DFT results

According to TM, Ag substituting for Cu (site 1 of 3) in Ru2Co3Cu5 in P-6m2 (6.67% Ag) has a density of states N(E) averaged over approximately EF ± 0.4 eV of 0.743 states/eV per atom, a DOS spin polarization near EF of -11.08 %, a net spin magnetic moment per cell of 12.42 Bohr magnetons and a largest local spin magnetic moment μ_spin of 1.492 Bohr magnetons.
At the r²SCAN-L level, an In-on-Nb substitution in D022 NbPd3 (1 out of 9) shows a density of states N(E) averaged over approximately EF ± 0.4 eV of 0.506 states/eV per atom.
At the HISS level, As substituting for Nb in Nb3Te in Pm-3n (4.17% As) shows a density of states N(E) averaged over approximately EF ± 0.4 eV of 0.387 states/eV per atom.
At the optPBE-vdW level, Y2Fe3Al in R-3m, no. 166 shows a density of states N(E) averaged over approximately EF ± 0.4 eV of 0.979 states/eV per atom, a DOS spin polarization near EF of -23.05 % and a largest local spin magnetic moment μ_spin of 1.510 Bohr magnetons.
At the PBEsol level, a neutral Ir vacancy (site 3 of 3) in Ti6WIr5 in Cmmm, no. 65 (36-site supercell) shows a density of states N(E) averaged over approximately EF ± 0.4 eV of 0.758 states/eV per atom.
At the r2SCAN level, a Hf-on-U substitution in UMoB4 in Cmmm, no. 65 (1 out of 4) shows a density of states N(E) averaged over approximately EF ± 0.4 eV of 0.470 states/eV per atom, a DOS spin polarization near EF of 19.67 % and a largest local spin magnetic moment μ_spin of 1.471 Bohr magnetons.
According to LDA (VWN), a Rh-on-Co substitution in Nb3Co in Pm-3n, no. 223 (1 out of 8) has a density of states N(E) averaged over approximately EF ± 0.4 eV of 1.061 states/eV per atom.
At the LDA level, Pt substituting for Ni (site 2 of 4) in Sc3Ni7P4 in C2/m (1 in 14) shows a density of states N(E) averaged over approximately EF ± 0.4 eV of 0.596 states/eV per atom.
At the HSE06 level, CoAg3Ti2Al2 in C222, no. 21 shows a density of states N(E) averaged over approximately EF ± 0.4 eV of 0.365 states/eV per atom.
According to LDA, a C-on-N substitution (site 7 of 8) in Ti5Cr3N8 in P4mm, no. 99 (12.5% C doping) has a density of states N(E) averaged over approximately EF ± 0.4 eV of 0.585 states/eV per atom, a DOS spin polarization near EF of 9.97 %, a net spin magnetic moment per cell of 4.213 Bohr magnetons and a largest local spin magnetic moment μ_spin of 1.912 Bohr magnetons.
According to PBEsol, a Pb-on-In substitution (site 3 of 3) in Ba2Mg3In4Al in P-4m2, no. 115 (1 out of 16) has a density of states N(E) averaged over approximately EF ± 0.4 eV of 0.428 states/eV per atom.
According to r²SCAN-L, NbW3S5Te3 in P3m1 has a density of states N(E) averaged over approximately EF ± 0.4 eV of 0.285 states/eV per atom.
At the PBEsol level, a neutral Zr-on-Pd antisite defect (site 1 of 5) in ScZr3Pd12 in P4/mmm, no. 123 (32-site supercell) shows a density of states N(E) averaged over approximately EF ± 0.4 eV of 0.325 states/eV per atom.
At the PBEsol level, a neutral B vacancy in CaCo3B2 in P6/mmm, no. 191 (36-site supercell) shows a density of states N(E) averaged over approximately EF ± 0.4 eV of 0.690 states/eV per atom.
At the PBEsol+SOC level, GdNi4In in F-43m, no. 216 shows a density of states N(E) averaged over approximately EF ± 0.4 eV of 0.780 states/eV per atom, a largest local spin magnetic moment μ_spin of 6.737 Bohr magnetons and a maximum on-site orbital magnetic moment (absolute value) of 0.035 Bohr magnetons.
At the r²SCAN+SOC level, the neutral N interstitial in La2Pt4GeSi3 in P-4m2, no. 115 (30-site supercell) shows a density of states N(E) averaged over approximately EF ± 0.4 eV of 0.386 states/eV per atom.